Computed values

formula	symmetry	method	electric field gradient Vzz at Rb [×10²¹ V/m²]	asymmetry parameter of the electric field gradient at Rb	magnitude of the Rb quadrupole coupling constant [MHz]	highest ν_NQR(Rb) [MHz]	electric field gradient Vzz at Ag [×10²¹ V/m²]	asymmetry parameter of the electric field gradient at Ag
TaAgRb2Te4	Fddd	r2SCAN+rVV10	1.01	0.47	3.26	1.69	-3.98	0.22